According to optB88-vdW//rev-vdW-DF2, CH<sub>3</sub>OH(ads) → CH<sub>2</sub>OH(ads) + H(ads) on Ru(10-15) with 2.2 nm⁻² of preadsorbed trimethylenemethane (1.35 nm² cell, tmm: trimethylenemethane) (remark: the same calculation in rev-vdW-DF2 missed its lab check on clean surfaces' barriers; the layer rearranges into a lower form than its reference; the layer has a lower arrangement that the search missed; the barrier may be far too high, as the path may not begin at the reactant's lowest pose; counts from the reactant's rearranged layer; the top may be too high, as its layer is in a higher form than the reactant's; the search may have missed a lower arrangement of the layer) has an activation barrier from the adsorbed reactant of 0.71 eV and a reverse activation barrier from the separately adsorbed products of 0.87 eV.
At the rev-vdW-DF2 level, the reaction Hf(MeCp)2(NH2)* → Hf(MeCp)2(NH)* + H* on Hf/N-terminated HfN(100) (remark: this method missed its lab check) shows an activation barrier from the adsorbed reactant of 1.29 eV.
According to optB88-vdW//rev-vdW-DF2, CO* → C* + O* on CO-precovered Ir(111) (3.9 CO/nm²) (lateral cell area: 1.03 nm²) (remark: the same calculation in rev-vdW-DF2 missed its lab check on clean surfaces' barriers) has an activation barrier from the adsorbed reactant of 3.26 eV, a reverse activation barrier from the separately adsorbed products of 1.96 eV, an energy of the transition state relative to the gas-phase reactant of 1.38 eV and an energy of the transition state less that on the clean surface, both relative to the gas of 0.28 eV.
According to RPBE//rev-vdW-DF2, the reaction Ni(CH2CHCH2)2* → Ni(CH2CHCH2)* + CH2CHCH2* on Ni/Si-terminated NiSi(111) precovered with 2.6 Si per nm² (1.16 nm² cell) has an activation barrier from the adsorbed reactant of 0.32 eV, an energy of the transition state relative to the gas-phase reactant of -0.11 eV and an energy of the transition state less that on the clean surface, both relative to the gas of 0.85 eV.
At the RPBE//rev-vdW-DF2 level, the dissociation of adsorbed H<sub>2</sub>O into adsorbed OH and H on PF<sub>3</sub>-precovered Rh(111) (3.0 PF<sub>3</sub> per nm²) (lateral cell area: 1.01 nm²) shows an activation barrier from the adsorbed reactant of 1.16 eV, a reverse activation barrier from the separately adsorbed products of 0.85 eV, an energy of the transition state relative to the gas-phase reactant of 1.06 eV and an energy of the transition state less that on the clean surface, both relative to the gas of 0.13 eV.
At the r2SCAN+rVV10//rev-vdW-DF2 level, the reaction Al(C2H5)2(hfac)* → Al(C2H5)(hfac)* + C2H5* on Al/Cu-terminated η2-CuAl(001) (axes b < c < a) (hfac: hexafluoroacetylacetonate) (remark: the same calculation in rev-vdW-DF2 missed its lab check) shows an activation barrier from the adsorbed reactant of 0.44 eV and an energy of the transition state relative to the gas-phase reactant of -2.68 eV.
At the optB88-vdW//rev-vdW-DF2 level, AlHCl₂* → AlCl₂* + H* on the Al-terminated D0₂₃ ZrAl₃(110) surface (remark: the same calculation in rev-vdW-DF2 missed its lab check) shows an activation barrier from the adsorbed reactant of 0.31 eV and an energy of the transition state relative to the gas-phase reactant of -1.80 eV.
At the r2SCAN+rVV10//rev-vdW-DF2 level, the reaction AlH(CH3)Cl* → AlH(CH3)* + Cl* on Al/Cu-terminated θ-CuAl2(101) (remark: the same calculation in rev-vdW-DF2 missed its lab check) shows an activation barrier from the adsorbed reactant of 0.04 eV and an energy of the transition state relative to the gas-phase reactant of -1.61 eV.
According to RPBE//rev-vdW-DF2, the surface reaction Al(N(CH<sub>3</sub>)<sub>3</sub>)(ads) → Al(ads) + N(CH<sub>3</sub>)<sub>3</sub>(ads) on Ni<sub>2</sub>Al<sub>3</sub>(10-11) with Al termination has an activation barrier from the adsorbed reactant of 0.66 eV.
At the optB88-vdW//rev-vdW-DF2 level, the reaction SiHCl3* → SiCl3* + H* on Si-terminated tetragonal MoSi2(112) precovered with 3.6 (Cp) per nm² (1.65 nm² cell) (remark: the same calculation in rev-vdW-DF2 missed its lab check on clean surfaces' barriers; the barrier may be too high, as the path starts above the reactants' lowest state; the layer rearranges into a higher form than its reference, and a lower one may exist; the search may have missed a lower arrangement of the layer; the barrier may be too low, as DFT didn't follow the whole path) shows an activation barrier from the adsorbed reactant of 1.70 eV and an energy of the transition state relative to the gas-phase reactant of 1.22 eV.
According to rev-vdW-DF2, the reaction RhCl(CO)* → RhCl* + CO* on the Al/Rh termination of RhAl(110) precovered by Cl at 4.0 per nm² (lateral cell area: 1.01 nm²) (remark: this method missed its lab check on clean surfaces' barriers; the layer rearranges into a higher form than its reference, and a lower one may exist; the barrier may be too high, as the path starts above the reactants' lowest state) has an activation barrier from the adsorbed reactant of 1.05 eV.
At the RPBE//rev-vdW-DF2 level, the reaction OH* → H* + O* on Ru/Si-terminated CsCl-type RuSi(110) precovered with 10.3 O per nm² (lateral cell area: 0.97 nm²) (remark: the surface itself rearranges; the layer rearranges into a lower form than its reference; the layer has a lower arrangement that the search missed; counts from the reactant's rearranged layer; may include a further rebuilding of the surface; the barrier may be too low, as DFT didn't follow the whole path) shows an activation barrier from the adsorbed reactant of 1.41 eV.
At the RPBE//rev-vdW-DF2 level, the reaction Sc(MeCp)3* → Sc(MeCp)2* + (MeCp)* on Al/Sc-terminated Al3Sc(111) precovered with 2.5 CH3CH(CH2)CH3 per nm² (lateral cell area: 2.03 nm²) (remark: the barrier may be too high, as the path starts above the reactants' lowest state; only an estimate, as no saddle converged; the reactant is unbound in this method, so this means little) shows an activation barrier from the adsorbed reactant of 2.23 eV.
At the rev-vdW-DF2 level, the surface reaction BH<sub>2</sub>N(C(CH<sub>3</sub>)(NCH<sub>3</sub>))(CH<sub>3</sub>)(ads) → Me-amd(ads) + BH<sub>2</sub>(ads) on Ni(111) (Me-amd: N,N'-dimethylacetamidinate) (remark: this method missed its lab check; a lower, chelated state may have been missed) shows an activation barrier from the adsorbed reactant of 0.88 eV.
At the r2SCAN+rVV10//rev-vdW-DF2 level, SiICH₃* → SiCH₃* + I* on Si-terminated ZrSi₂(021) (c < a < b) (remark: the same calculation in rev-vdW-DF2 missed its lab check) shows an activation barrier from the adsorbed reactant of 0.16 eV.
At the optB88-vdW//rev-vdW-DF2 level, the reaction NH* → H* + N* on Al/Co-terminated CoAl(110) precovered with 14.3 Al per nm² (lateral cell area: 0.91 nm²) (remark: the same calculation in rev-vdW-DF2 missed its lab check on clean surfaces' barriers) shows an activation barrier from the adsorbed reactant of 1.73 eV and an energy of the transition state less that on the clean surface, both relative to the gas of -0.61 eV.
At the rev-vdW-DF2 level, the reaction MoO2(acac)2* → MoO(acac)2* + O* on Mo(110) precovered with 9.1 NH per nm² (1.75 nm² cell, acac: acetylacetonate) (remark: this method missed its lab check on clean surfaces' barriers; the layer rearranges into a higher form than its reference, and a lower one may exist; the layer has a lower arrangement that the search missed; the barrier may be too high, as the path starts above the reactants' lowest state) shows an activation barrier from the adsorbed reactant of 2.36 eV.
At the rev-vdW-DF2 level, the bond scission of adsorbed CH<sub>2</sub>NC that gives CH<sub>2</sub>* and CN* on the Si-terminated (110) surface of Mo<sub>5</sub>Si<sub>3</sub> (remark: this method missed its lab check) shows an activation barrier from the adsorbed reactant of 1.17 eV.
At the rev-vdW-DF2 level, Ti(CH<sub>3</sub>)Cl<sub>2</sub>* dissociating to TiCl<sub>2</sub>* + CH<sub>3</sub>* on Si/Ti-terminated C54 TiSi<sub>2</sub>(131) in the a < b < c axis convention (remark: this method missed its lab check) shows an activation barrier from the adsorbed reactant of 0.29 eV.
According to r2SCAN+rVV10//rev-vdW-DF2, the reaction Ru(C6H6)(chd)* → Ru(C6H6)* + chd* on Al/Ru-terminated RuAl(110) (chd: 1,3-cyclohexadiene) (remark: the same calculation in rev-vdW-DF2 missed its lab check; the path may rise further; only an estimate, as no saddle converged; the slab's lower magnetic state isn't used) has an activation barrier from the adsorbed reactant of 1.29 eV and an energy of the transition state relative to the gas-phase reactant of 0.02 eV.
At the optB88-vdW//rev-vdW-DF2 level, the dissociation of adsorbed CCHCHCO into adsorbed CCHCHC and O on Pt(111) (remark: the same calculation in rev-vdW-DF2 missed its lab check) shows an activation barrier from the adsorbed reactant of 2.54 eV.
At the optB88-vdW//rev-vdW-DF2 level, the reaction TaF5* → TaF4* + F* on Si-terminated TaSi2(10-12) precovered with 3.9 N(CH3)2 per nm² (1.53 nm² cell) (remark: the same calculation in rev-vdW-DF2 missed its lab check on clean surfaces' barriers; the layer rearranges into a higher form than its reference, and a lower one may exist) shows an activation barrier from the adsorbed reactant of 1.16 eV and an energy of the transition state relative to the gas-phase reactant of 0.69 eV.
According to rev-vdW-DF2, the reaction Ni(iPr-amd)2* → Ni(CH3CH(CH3)NC(CH3)NC(CH3)CH3)(iPr-amd)* + H* on Al/Ni-terminated NiAl(110) precovered with 21.9 Ni per nm² (1.64 nm² cell, iPr-amd: N,N'-diisopropylacetamidinate) (remark: this method missed its lab check on clean surfaces' barriers; the program warned about an electronic state) has an activation barrier from the adsorbed reactant of 1.15 eV and an energy of the transition state relative to the gas-phase reactant of -3.42 eV.
At the optB88-vdW//rev-vdW-DF2 level, Ta(CH<sub>3</sub>)NCl<sub>2</sub>* dissociation into Ta(CH<sub>3</sub>)Cl<sub>2</sub>* and N* on the N-terminated ε-TaN(10-11) surface (remark: the same calculation in rev-vdW-DF2 missed its lab check; the saddle has no imaginary mode on a rigid slab) shows an activation barrier from the adsorbed reactant of 1.19 eV.